hydroxylated (0001) surface of hexagonal La2O3 with 10.0 OH groups per nm², surface O atom (bonded to 2 H and La; donating 2 H bonds to O; 0.5 Å above the adsorbate-free surface's top heavy atom) beside reacted acetylacetone (enol) (split into C5H7O2 (on La) and H (on O)), θ = 0.83 nm⁻² by r2SCAN on r2SCAN+rVV10 geometries (remark: one of several forms of this termination; the surface is metastable, as it has a lower form; other products may be lower) → Bader charge of O (ground state) -1.35 e
m-hafnium dioxide, defect pair of an interstitial H atom and a substitutional Nb impurity at the Hf site, charge 0, atom: O with 1 Nb at 1.96 Å and 2 Hf at 2.09 to 2.18 Å, 2.0 Å from the defect by r2SCAN → Bader charge of O (ground state) -1.23 e, change in the Bader charge of O (from the perfect crystal) 0.06 e
TMS-functionalized α-cristobalite SiO2(101) with 2.4 O-TMS and 2.4 OH per nm², O atom (in a molecule with no bond to the surface; bonded to H and C; donating an H bond to O) of intact adsorbed tBuCOOH, θ = 0.61 nm⁻² by r2SCAN on r2SCAN+rVV10 geometries (remark: one of several forms of this termination; at best metastable, as a reacted form is lower) → Bader charge of O (ground state) -1.24 e, Bader charge of O (with the core hole, counting its charge) -0.76 e, adsorbate's gain of Bader electrons with the core hole (which overstates the charge transfer) 0.09